{"compound": "Ba5Ru2O9(O2)", "space_group": "C2/c", "method": "r²SCAN", "G-modulus [GPa]": 42.1, "Young's modulus (Y) [GPa]": 110, "Poisson's ratio": 0.30, "ρ_calc [g cm⁻³]": 6.34, "bulk modulus of elasticity [GPa]": 88.7, "universal anisotropy": 0.36}
{"compound": "magnesium hafnate", "space_group": "R-3", "method": "r²SCAN", "G-modulus [GPa]": 82.3, "Young's modulus (Y) [GPa]": 211, "Poisson's ratio": 0.28, "ρ_calc [g cm⁻³]": 7.27, "bulk modulus of elasticity [GPa]": 158, "universal anisotropy": 0.32}
{"compound": "triclinic iridium ditelluride", "experimental value": "IrTe2 (P-3m1): density = 10.3 g/cm³ (X-ray density), bulk modulus = 126 GPa", "method": "r2SCAN+rVV10", "G-modulus [GPa]": 34.7, "Young's modulus (Y) [GPa]": 87.7, "Poisson's ratio": 0.26, "ρ_calc [g cm⁻³]": 10.2, "bulk modulus of elasticity [GPa]": 54.1, "universal anisotropy": 1.4}
{"compound": "MgSbS2Cl", "space_group": "C2/m", "method": "r2SCAN+rVV10", "G-modulus [GPa]": 26.4, "Young's modulus (Y) [GPa]": 64.7, "Poisson's ratio": 0.23, "ρ_calc [g cm⁻³]": 3.66, "bulk modulus of elasticity [GPa]": 37.2, "universal anisotropy": 0.52}
{"compound": "SrZnPdF6", "space_group": "P312", "method": "r²SCAN", "G-modulus [GPa]": 21.9, "Young's modulus (Y) [GPa]": 59.5, "Poisson's ratio": 0.36, "ρ_calc [g cm⁻³]": 4.58, "bulk modulus of elasticity [GPa]": 69.0, "universal anisotropy": 1.3}
{"compound": "SrTiPd2", "space_group": "P4/mmm", "method": "r²SCAN", "G-modulus [GPa]": 31.7, "Young's modulus (Y) [GPa]": 84.7, "Poisson's ratio": 0.33, "ρ_calc [g cm⁻³]": 7.22, "bulk modulus of elasticity [GPa]": 85.3, "universal anisotropy": 0.19}
{"compound": "hexagonal lanthanum oxysulfide", "space_group": "P-3m1", "experimental value": "density = 5.87 g/cm³ (293 K)", "method": "r²SCAN", "G-modulus [GPa]": 52.7, "Young's modulus (Y) [GPa]": 135, "Poisson's ratio": 0.28, "ρ_calc [g cm⁻³]": 5.72, "bulk modulus of elasticity [GPa]": 104, "universal anisotropy": 0.12}
{"compound": "CuNiFe4O8", "space_group": "C2/m", "experimental value": "Cu0.5Ni0.5Fe2O4 (alloy, spinel, Fd-3m): density = 5.36 g/cm³ (ceramic, 298 K, X-ray density, X-ray diffraction)", "method": "r2SCAN+U", "G-modulus [GPa]": 70.9, "Young's modulus (Y) [GPa]": 189, "Poisson's ratio": 0.34, "ρ_calc [g cm⁻³]": 5.36, "bulk modulus of elasticity [GPa]": 193, "universal anisotropy": 0.30}
{"compound": "Mg2CrTaN4", "space_group": "P2/m", "method": "r²SCAN", "G-modulus [GPa]": 165, "Young's modulus (Y) [GPa]": 393, "Poisson's ratio": 0.19, "ρ_calc [g cm⁻³]": 7.03, "bulk modulus of elasticity [GPa]": 213, "universal anisotropy": 0.13}
{"compound": "La2MgRh4Ga3", "space_group": "P-4m2", "method": "r²SCAN", "G-modulus [GPa]": 28.2, "Young's modulus (Y) [GPa]": 78.2, "Poisson's ratio": 0.39, "ρ_calc [g cm⁻³]": 8.02, "bulk modulus of elasticity [GPa]": 115, "universal anisotropy": 0.46}
{"compound": "La4NiAu", "space_group": "P21/m", "method": "r²SCAN", "G-modulus [GPa]": 15.6, "Young's modulus (Y) [GPa]": 41.0, "Poisson's ratio": 0.31, "ρ_calc [g cm⁻³]": 7.45, "bulk modulus of elasticity [GPa]": 34.3, "universal anisotropy": 0.72}
{"compound": "Mg3Rh3Ga", "space_group": "Cmmm", "method": "r²SCAN", "G-modulus [GPa]": 56.7, "Young's modulus (Y) [GPa]": 144, "Poisson's ratio": 0.27, "ρ_calc [g cm⁻³]": 6.60, "bulk modulus of elasticity [GPa]": 106, "universal anisotropy": 0.09}
{"compound": "Y4Rh3Zn", "space_group": "P4/mmm", "method": "r²SCAN", "G-modulus [GPa]": 33.0, "Young's modulus (Y) [GPa]": 89.2, "Poisson's ratio": 0.35, "ρ_calc [g cm⁻³]": 7.37, "bulk modulus of elasticity [GPa]": 100, "universal anisotropy": 0.13}
{"compound": "Ti4SnSb2", "space_group": "I-42d", "method": "r²SCAN", "G-modulus [GPa]": 62.0, "Young's modulus (Y) [GPa]": 145, "Poisson's ratio": 0.17, "ρ_calc [g cm⁻³]": 6.66, "bulk modulus of elasticity [GPa]": 73.5, "universal anisotropy": 0.15}
{"compound": "strontium triarsenide", "space_group": "C2/m", "method": "r2SCAN+rVV10", "G-modulus [GPa]": 27.0, "Young's modulus (Y) [GPa]": 67.7, "Poisson's ratio": 0.25, "ρ_calc [g cm⁻³]": 5.19, "bulk modulus of elasticity [GPa]": 45.3, "universal anisotropy": 1.2}
{"compound": "CeOs4As12", "space_group": "Im-3", "method": "r²SCAN", "G-modulus [GPa]": 97.9, "Young's modulus (Y) [GPa]": 240, "Poisson's ratio": 0.22, "ρ_calc [g cm⁻³]": 9.54, "bulk modulus of elasticity [GPa]": 145, "universal anisotropy": 0.06}
{"compound": "ScZrNi2Sn2", "space_group": "R3m", "method": "r²SCAN", "G-modulus [GPa]": 59.1, "Young's modulus (Y) [GPa]": 152, "Poisson's ratio": 0.28, "ρ_calc [g cm⁻³]": 7.09, "bulk modulus of elasticity [GPa]": 116, "universal anisotropy": 0.15}
{"compound": "MgTiMo(PO4)3", "space_group": "R3c", "method": "r2SCAN+U", "G-modulus [GPa]": 51.6, "Young's modulus (Y) [GPa]": 137, "Poisson's ratio": 0.32, "ρ_calc [g cm⁻³]": 3.35, "bulk modulus of elasticity [GPa]": 127, "universal anisotropy": 0.09}
{"compound": "Mn2Co", "space_group": "Imma", "method": "r²SCAN", "G-modulus [GPa]": 85.4, "Young's modulus (Y) [GPa]": 208, "Poisson's ratio": 0.22, "ρ_calc [g cm⁻³]": 7.43, "bulk modulus of elasticity [GPa]": 123, "universal anisotropy": 1.2}
{"compound": "Sc4SnSbTe2", "space_group": "P2/m", "method": "r2SCAN+rVV10", "G-modulus [GPa]": 41.0, "Young's modulus (Y) [GPa]": 102, "Poisson's ratio": 0.25, "ρ_calc [g cm⁻³]": 5.54, "bulk modulus of elasticity [GPa]": 67.8, "universal anisotropy": 0.92}
{"compound": "Pr2(C2O4)3·6H2O", "space_group": "P-1", "method": "r2SCAN+rVV10", "G-modulus [GPa]": 13.5, "Young's modulus (Y) [GPa]": 35.6, "Poisson's ratio": 0.32, "ρ_calc [g cm⁻³]": 2.81, "bulk modulus of elasticity [GPa]": 26.2, "universal anisotropy": 4.8}
{"compound": "Co(BF4)F", "space_group": "C2/c", "method": "r2SCAN+U", "G-modulus [GPa]": 11.5, "Young's modulus (Y) [GPa]": 29.7, "Poisson's ratio": 0.30, "ρ_calc [g cm⁻³]": 3.07, "bulk modulus of elasticity [GPa]": 23.9, "universal anisotropy": 3.8}
{"compound": "Zr2RuPdSb2", "space_group": "I-42d", "method": "r²SCAN", "G-modulus [GPa]": 63.7, "Young's modulus (Y) [GPa]": 166, "Poisson's ratio": 0.30, "ρ_calc [g cm⁻³]": 8.29, "bulk modulus of elasticity [GPa]": 140, "universal anisotropy": 0.02}
{"compound": "Hf2FeZn", "space_group": "P4/mmm", "method": "r²SCAN", "G-modulus [GPa]": 60.4, "Young's modulus (Y) [GPa]": 156, "Poisson's ratio": 0.30, "ρ_calc [g cm⁻³]": 11.8, "bulk modulus of elasticity [GPa]": 128, "universal anisotropy": 0.05}